Formula, Theory, Remark, Result
amorphous Zr67Hf33 oxide, r2SCAN+rVV10, a learned potential made the glass, density ρ 6.86 g/cm3
Ge0.27Sb0.25Se0.24S0.24 glass, r2SCAN+rVV10, a learned potential made the glass; this method failed its lab check; its conductivities tend to be low, κAF at 100 K 0.150 W m⁻¹ K⁻¹; κAF at 150 K 0.160 W m⁻¹ K⁻¹; κAF at 200 K 0.164 W m⁻¹ K⁻¹; κAF at 250 K 0.167 W m⁻¹ K⁻¹; κAF at 400 K 0.170 W m⁻¹ K⁻¹; κAF at 500 K 0.170 W m⁻¹ K⁻¹